{"compound": "trigonal Pd₃P₂S₈(0001) with a cubic K₂O(111) overlayer", "method": "r²SCAN+rVV10 with HSE06 band edges", "VBM of the film relative to the substrate [eV]": 0.780, "CBM of the film relative to the substrate [eV]": 1.47}
{"compound": "Fm-3m NaBr(100) on Cmce LaOS(201)", "method": "r²SCAN+rVV10 with HSE06 band edges", "VBM of the film relative to the substrate [eV]": -2.88, "CBM of the film relative to the substrate [eV]": -0.0573}
{"compound": "orthorhombic GeAsSe(001) with a cubic In₂O₃(100) overlayer", "method": "r²SCAN+rVV10 with HSE06 band edges", "VBM of the film relative to the substrate [eV]": -1.71, "CBM of the film relative to the substrate [eV]": -1.38}
{"compound": "P63/mmc Na3Sb(10-10) on Cmc21 Zn2PN3(100)", "method": "r²SCAN+rVV10 with HSE06 band edges", "VBM of the film relative to the substrate [eV]": 1.82, "CBM of the film relative to the substrate [eV]": -1.50}